HISS gives O_i near the m-HfO2(001)/a-SiO2 interface (0.1 Å into the monoclinic HfO2 from interface 1, bonded to 1 O at charge +2, bonded to 2 Si at charge -2, Fermi level at the VBM of monoclinic HfO2, against O2 molecules) (remark: one site in one model; includes a wider rearrangement of the stack; its depth differs with its charge; not checked against measurements) a formation energy (q = -1) of 3.58 eV.
CCSD(T)//ωB97X-D3(BJ) predicts that the gas-phase ligand exchange WH(O)Cl3 + BH3 → WH2(O)Cl2 + BH2Cl (remark: not checked against measurements) has a ΔHr(T = 298 K) of -30.7 kJ mol⁻¹.
hybrid DFT (HSE06) gives substitutional cadmium in cubic carbon (C) (Fd-3m) (charge -1, spin 1/2, about C3v symmetry, nucleus: C with 3 C at 1.49 Å and 1 Cd at 1.94 Å, with the most spin) a carbon-13 contact hyperfine coupling of 71.6 MHz, a dipolar part of the ¹³C hyperfine interaction, (A∥ − A_iso)/2 of 56.0 MHz, a Voronoi spin population of the atom of 0.451 electrons, a Ns↑ − Ns↓ in the atom's PAW sphere of 0.020 electrons and a PAW-sphere p spin population of the atom of 0.303 electrons.
DD-r2SCAN predicts that Cu on B's site in cubic BAs (F-43m) (in its lowest form at each charge) (remark: the spin is unsure; not checked against measurements) has a lowest eigenvalue of the elastic dipole tensor in charge state 0 (positive for lattice expansion) of 6.8 eV, a P2 (q = 0), elastic dipole tensor eigenvalue with P1 ≤ P2 ≤ P3 (positive for expansion) of 7.4 eV and a highest principal component of the elastic dipole tensor, P_max (charge state 0, positive for expansion of the host) of 16.2 eV.
harmonic transition-state theory on optB88-vdW//rev-vdW-DF2 predicts that the reaction Ir(MeCp)(cod)* → Ir(cyclo[CCH2CH2CHCHCH2CH2CH])(MeCp)* + H* on Ir(111) precovered with 5.0 O per nm² (1.61 nm² cell, cod: 1,5-cyclooctadiene) (remark: the same calculation in rev-vdW-DF2 missed its lab check on clean surfaces' barriers) has a log10 of the forward rate constant in s⁻¹ at 200 °C of 4.4, a log10 of the forward rate constant in s⁻¹ at 300 °C of 6.0 and a log10 of the forward rate constant in s⁻¹ at 400 °C of 7.1.
HSE06 on r2SCAN geometries predicts that an O atom (bonded to 4 In at 2.10 to 2.39 Å) in a-In2O3 (quenched sample no. 5, free of defects) (remark: such values missed their lab check; a learned potential made the glass) has a ¹⁷O C_Q of 2.28 MHz.
DFT (PBEsol) gives the band of the antisymmetric deformation of CH3 bonded to O (2 modes per cell) at the reacting site before the step OMe* → H2C=O* + H* (earlier: OMe is adsorbed alone) on pristine Mo(110) slab (computational cell 1.1 nm² in area) (remark: such values missed their lab check in r2SCAN+rVV10) an intensity-weighted band centre (harmonic) of 1402 cm⁻¹.
HSE06 on r2SCAN geometries gives an O atom (bonded to 2 In and 1 Ga; to 3 In and 1 Ga without the defect; 1.70 Å from the defect) at interstitial H (charge -1; as a hydroxyl; nearest metals In at 2.6 Å, In at 2.6 Å, In at 2.6 Å, Ga at 2.8 Å and In at 2.9 Å) in amorphous oxide of In and Ga in the atomic ratio 2:1 (remark: such values missed their lab check; a learned potential made the glass; it may ionize in a larger cell; metals trap two of the electrons, and in HSE06 such forms are almost never as stable as charge +1) a ¹⁷O C_Q of 3.94 MHz.